DFT results

Calculations on Cu2NF [P-4m2] with PET-MAD-S 1.6 (machine-learned potential) yield a B0 of 112 GPa.
Calculations on Nb5C6 [P63/mcm] with PET-OMat-S (machine-learned potential) yield a B0 of 235 GPa.
Calculations on ZrNbN2 [Pmm2] with PET-OMAD-S (machine-learned potential) yield a B0 of 262 GPa.
With DFT (r2SCAN), we obtain for hexagonal cadmium(II) telluride (started as Cmc21) a B0 of 40 GPa. When CdTe (zincblende, F-43m) is measured, the bulk modulus is 44.5 GPa.
Calculations on Ti4In2BO [P-3m1] with MACE-MPA-0 (machine-learned potential) yield a B0 of 127 GPa.
With DFT-PBEsol, we obtain for half-Heusler TiNiSi a B0 of 170 GPa.
Calculations on cubic calcium titanium oxide [Pm-3m] with DFT-PBE yield a B0 of 176 GPa. Experimentally, CaTiO3 (perovskite, Pnma) has a bulk modulus of 177 GPa (adiabatic aggregate value).
Calculations on Sc2FeAlO6 [R3] with PET-OMat-S (machine-learned potential) yield a B0 of 178 GPa.
With SevenNet-l3i5 (machine-learned potential), we obtain for Sn2Ge3Si3 [P3m1] a B0 of 58 GPa.
With PET-OMat-S (machine-learned potential), we obtain for MnPtAs [F-43m] a B0 of 113 GPa.
Calculations on Cd2ZnSe3 [I-4m2] with DFT-PBE yield a B0 of 49 GPa.
Calculations on NbMo3 [Cmmm] with DFT-PBEsol yield a B0 of 256 GPa.
Calculations on MgZnTi2O6 [Cm] with MACE-MPA-0 (machine-learned potential) yield a B0 of 107 GPa.
Calculations on Zr2Ga6C [Fm-3m] with DFT-PBEsol yield a B0 of 101 GPa.
Calculations on cubic diamond (carbon) (at 8 GPa) with GFN1-xTB (tight binding) yield a B0 of 560 GPa. In the lab, C (diamond, Fd-3m) at ambient pressure shows a bulk modulus of 435 GPa.
With DFT-PBEsol, we obtain for B20 PtAl [P213] a B0 of 204 GPa.